Simulation summary

CCSD(T)//ωB97X-D3(BJ) gives the gas-phase ion-pair formation e⁻ + SnMeBr3 → SnMeBr2⁺ + Br⁻ + e⁻ (remark: not checked against measurements) a thermochemical reaction threshold ΔE(0 K) of 7.52 eV.
ωB97M-V/SMD//B3LYP-D4 with no outer waters predicts that [PdCl$_2$(H$_2$O)$_2$] in aqueous solution (singlet square-planar complex) has a Pd-Cl bond order (Wiberg) of 0.55 and a Wiberg bond index (WBI) of the Pd–water bond of 0.23.
r²SCAN with semicore states predicts that a Ga atom (bonded to 4 O at 1.82 to 1.88 Å) in am-InGaZnO$_4$ (defect-free, melt-quenched sample 4) (remark: such values missed their lab check; a learned potential made the glass) has a C_Q (e²qQ/h) of ⁷¹Ga of 17.8 MHz.
rev-vdW-DF2 gives the reaction Al(N(CH3)2)2* + TiCpCl3* → Al(N(CH3)2)2Cl* + TiCpCl2* on Al-terminated Al3Ti(110) (remark: this method missed its lab check) an E$_a$ relative to separately adsorbed reactants of 0.01 eV.